1. hexagonal Pb3Sn(0001) surface (P63/mmc, no. 194), film 5.6 angstroms in thickness: PW91 (remark: doubtful) density of states N(E) averaged over approximately EF ± 0.2 eV 0.573 states/eV per atom